First-principles data

RPBE//rev-vdW-DF2 predicts that MoOCl4* → MoCl4* + O* on Mo(110) precovered with 7.1 CH3/nm² (surface cell area 1.12 nm²) (remark: the barrier may be too high, as the path starts above the reactants' lowest state; the layer rearranges into a higher form than its reference, and a lower one may exist; any barrier to entering the layer is left out) has an energy of the transition state relative to the gas-phase reactant of 0.88 eV.
optB88-vdW//rev-vdW-DF2 gives the reaction (CH3)2NNH2* → CH3N(CH2)NH2* + H* on Ru(0001) precovered with 5.9 CH3 per nm² (1.02 nm² cell) (remark: the same calculation in rev-vdW-DF2 missed its lab check on clean surfaces' barriers; any barrier to entering the layer is left out) an energy of the transition state relative to the gas-phase reactant of -0.54 eV.